Simulation summary

PBEsol run on intermetallic Nb6IrPt [No. 200] finished: polycrystalline longitudinal sound velocity = 5.599 km s⁻¹, polycrystalline shear wave velocity = 2.921 km s⁻¹, Debye characteristic temperature from elastic data = 380.3 K
PBEsol run on intermetallic RuCoGa2 [No. 12] finished: largest normal-mode wavenumber at the simulation cell's Brillouin-zone center = 290.7 1/cm